First-principles data

[LDA] Hg4TeS3 (P-43m) (remark: doubtful: it includes the strain energy of another functional's geometry): heat of formation = -0.23 eV per atom
[r²SCAN+D3(BJ)] Te4As3PCl4 (P3m1): calculated energy gap = 1.19 eV
[LDA] Ni2PdPt3Sb6 (R-3): average volume per atom = 19.0 Å³/atom
[SOGGA] MgGa2Se4 (P-42m): elastic stiffness c33 = 49.76 GPa, elastic stiffness c44 = 21.59 GPa, VRH Poisson's ratio = 0.300, vL (polycrystal) = 3.780 km s⁻¹, isotropic aggregate VS = 2.022 km s⁻¹, θD from elastic constants = 231.5 K
[SG4] LaNi3Zn2 (Cmmm): electronic DOS in a window of about ±0.2 eV centered on the Fermi energy = 0.631 states/eV per atom
[v2-sregTM] Ca2AuO2Cl (R-3m): calculated energy gap = 3.02 eV
[optB88-vdW] Y2HfNbSi2 (P-4m2): average volume per atom = 21.6 Å³/atom
[MS0] InNbCu4 (F-43m): average volume per atom = 13.8 Å³/atom
[r²SCAN+rVV10] K2Cd2OSe2 (C2/m), +1.5% biaxial strain in the (010) plane: calculated energy gap = 1.74 eV
[HISS] TaCuGe (P6_3/mmc), fixed ZrCuGe cell: electronic DOS in a window of about ±0.2 eV centered on the Fermi energy = 0.371 states/eV per atom
[HSE] V6RhSi (Pm-3): average volume per atom = 12.9 Å³/atom
[r²SCAN] CsScGeBr6 (P312): lowest ω_opt(Γ) (< 0 if imaginary) = 21.42 cm⁻¹, average high-frequency dielectric constant = 3.357, long-wavelength refractive index n∞ averaged over polarisation directions = 1.832, ne − no = -0.269
[GGA-PBEsol] Zn2Sc6O (Fm-3m): average volume per atom = 18.1 Å³/atom
[N12] trirutile MgBi2O6, +3% uniaxial deformation along [001], cell otherwise fixed: strain energy Es = 8.746 meV atom⁻¹, applied uniaxial stress (σ > 0 for tension) = 7.646 GPa
[r²SCAN] copper thiophosphate (P-43m) (remark: without LO-TO splitting): highest phonon wavenumber at q = 0 (without LO–TO splitting) = 435 cm⁻¹; vs experimental value: Cu3PS4 (Pmn21): highest zone-centre phonon = 539 cm⁻¹ (298 K, A' mode, IR and Raman)
[r²SCAN+rVV10] diphosphorus triselenide (P-3m1) (remark: doubtful: the gap is so narrow that the bands may be inverted): directionally averaged hole effective mass (harmonic mean) = 0.330 m_0